DFT results

According to r²SCAN, TlCoPaS3 (Cmcm, orthorhombic) has a phonon free energy at 50 K of 29 meV per atom, a phonon free energy at 100 K of 22 meV per atom, a phonon free energy at 200 K of -2 meV per atom, a phonon free energy at 298 K of -37 meV per atom, a phonon free energy at 600 K of -186 meV per atom and a phonon free energy at 1000 K of -444 meV per atom. According to HSE06+SOC, mobile holes (h⁺) in Ag2CdSiTeSe3 (Cm, monoclinic) has a S at carrier concentration 1e+18 cm⁻³ and T = 900 K of 710 μV K⁻¹, a S at carrier concentration 1e+19 cm⁻³ and T = 900 K of 517 μV K⁻¹, a S at carrier concentration 1e+20 cm⁻³ and T = 900 K of 319 μV K⁻¹ and a S at carrier concentration 1e+21 cm⁻³ and T = 900 K of 126 μV K⁻¹. According to r²SCAN, stannite CuZn2GaS4 (remark: signs depend on the cell's orientation) has a r63^el of 0.80 pm/V and a r41^el of 0.82 pm/V. At the r²SCAN level, BaAlGeF (P4/nmm, tetragonal) (temperature: 600 K) shows a v_median of heat carriers along the axis of largest κ of 1.5 km s⁻¹ and a median relaxation time τ of the heat carriers in the direction of maximum thermal conductivity of 4.2 ps.